Simulation summary

formula	space group	system	theory	remark	result
PuIr2Si2	P4/nmm	(100) surface, 8.2 Å film	rVV10	not the ground state	DOS within ~0.2 eV of EF 1.484 states/eV per atom; electron spin polarization in an energy window around EF 68.11 %; largest on-site spin moment 4.974 μ_B
rhombohedral Al7P4Sb3	R3, rhombohedral	antimony-site sulfur, 1-in-12 replacement	r²SCAN	-	cell length a 10.74 Å; length of lattice vector c 9.931 Å; avg. dopant–NN distance (4 neighbors) 2.493 Å; relative change in volume per atom -1.496 %
triclinic Hg2Zn5Se2Te5	P1, triclinic	mercury-site bismuth (next to 4 Te), 1-in-4 replacement	r²SCAN+SOC	doubtful: it includes the strain energy of another functional's geometry	substitutional energy 1.6 eV
InAl2Ga3Se5S	Cm	-	rev-vdW-DF2	-	hole eff. mass (directional harmonic avg.) 0.280 m0; enthalpy of mixing ΔH_mix from the Cm end members InGa5Se5S and InAl5Se5S -7.718 meV atom⁻¹
trigonal GaAlAs2(11-20)	P-3m1, trigonal	film 7.5 angstroms in thickness	r²SCAN	-	surface energy per unit area 0.3 J m⁻²
Mn2GaGe	I4mm	(100) surface, 5.4 Å film	GGA-PBEsol	doubtful	surface energy per unit area 2.0 J m⁻²
IrGeSe	-	(001) slab, around 14 Å in thickness, indices relative to the ordered structure's axes, outermost Se exchanged for S	HSE	-	calculated band gap 0.0 eV
cubic RuRhAl2	Fm-3m, cubic	neutral antisite aluminum on the rhodium sublattice, 32 atoms per supercell	optB88-vdW	doubtful	DOS within ~0.4 eV of EF 0.241 states/eV per atom
orthorhombic CuC2N3	Cmcm, orthorhombic	carbon-site aluminum, 1-in-12 replacement	HSE06+D3	-	calculated largest energy gap near the Fermi level 1.835 eV; total magnetization of the cell 1 μ_B; largest on-site spin moment 0.275 μ_B
MgSn2HgTe4	P2/m	-	vdW-DF3-opt1	-	DOS within ~0.4 eV of EF 0.316 states/eV per atom
rhombohedral Pt3Ag5	R-3m, rhombohedral	silver-site gold (site 1 of 3), 1-in-20 replacement	GGA-PBEsol	-	substitutional energy 0.0 eV
Ba3RuCu2O9	P-3m1	neutral H interstitial, 30-atom cell	r²SCAN+D3(BJ)-ATM	doubtful	DOS within ~0.4 eV of EF 0.343 states/eV per atom; electron spin polarization in an energy window around EF 59.43 %; total magnetization of the cell 4.639 μ_B; largest on-site spin moment 1.188 μ_B
hexagonal La3PdGa3Ge2	P-62m, hexagonal	germanium-site bismuth, with 25% bismuth	r²SCAN	-	cell length a 7.442 Å; length of lattice vector c 4.446 Å; avg. dopant–NN distance (9 neighbors) 3.216 Å; relative change in volume per atom 3.971 %
hexagonal RbScTe2	P63/mmc, hexagonal	neutral vacancy on the rubidium sublattice, 32-atom simulation cell, with respect to the elemental phases	r²SCAN	doubtful	E_f 2.5 eV
Na2LiTlCl6	R3	Pb substituting for Na (site 1 of 2), 1 in 6	r²SCAN	-	total magnetization of the cell 1 μ_B; largest on-site spin moment 0.311 μ_B
tetragonal Pt3Au(110)	P4/mmm, tetragonal	film 5.9 angstroms in thickness	PET-OMat-S (machine-learned potential)	-	surface energy per unit area 1.6 J m⁻²
orthorhombic ScGe(001)	Pnma, orthorhombic	film 5.4 angstroms in thickness	r²SCAN+SOC	-	surface energy per unit area 1.6 J m⁻²
cubic Ti2Os3RuSi2	Pn-3m, cubic	-	r²SCAN	doubtful: the gap is so narrow that the bands may be crossed or inverted	calculated band gap 0.1 eV
Cu2CoIrS4	Pm	-	MS2	doubtful: it includes the strain energy of another functional's geometry	enthalpy of mixing ΔH_mix from the P21/m end members CuIrS2 and CuCoS2 5.578 meV atom⁻¹
tetragonal ThNp3O4Se4	I4mm, tetragonal	-	HSE	doubtful	calculated band gap 0.0 eV
tetragonal RuIrO4	I41md, tetragonal	-	MACE-MPA-0 (machine-learned potential)	-	mean atomic volume 11 Å3/atom
monoclinic MgGeO3	P21/m, monoclinic	freestanding sheet, layer count 1	mTASK	-	E_vac − E_VBM 8.2 eV
tetragonal NiCu2Al3(101)	P4/mmm, tetragonal	film 11.2 angstroms in thickness	r²SCAN	-	WF 4.3 eV
cubic Ba2YbReO6	Fm-3m, cubic	oxygen-site chlorine, 1-in-24 replacement	GGA-PBEsol	doubtful: the run may have ended in a false, metastable or unconverged electronic or spin state	DOS within ~0.4 eV of EF 0.848 states/eV per atom
tetragonal HfCo2B2	I4/mmm, tetragonal	-	r²SCAN	-	DOS within ~0.4 eV of EF 0.386 states/eV per atom
orthorhombic Sc7Ge2Te2(010)	Imm2, orthorhombic	film 6.9 angstroms in thickness	r²SCAN	-	WF 3.9 eV
La6In2CO	Fm-3m	-	LDA+U	-	DOS within ~0.4 eV of EF 0.620 states/eV per atom
tetragonal Pd3Ni(100)	I4/mmm, tetragonal	film 7.6 angstroms in thickness	HSE03	doubtful: the cells may be in different spin or electronic states, so their differences needn't come from the stated change	DOS within ~0.2 eV of EF 0.450 states/eV per atom; electron spin polarization in an energy window around EF -52.46 %; largest on-site spin moment 1.568 μ_B
β-MoB2	-	molybdenum-site hafnium, 1-in-8 replacement	SOGGA11	-	DOS within ~0.4 eV of EF 0.271 states/eV per atom
Li3MgAl4	P-4m2	Cd substituting for Li (14-fold site), 1 in 12	r²SCAN	doubtful: it includes the strain energy of another functional's geometry	substitutional energy 0.9 eV
tetragonal Zr2TiSi2	P4/mbm, tetragonal	-	HSEsol	-	DOS within ~0.4 eV of EF 0.656 states/eV per atom
trigonal In2Ga2PSb3(11-20)	P3m1, trigonal	film 8.7 angstroms in thickness	r²SCAN	-	E_vac − E_CBM 3.8 eV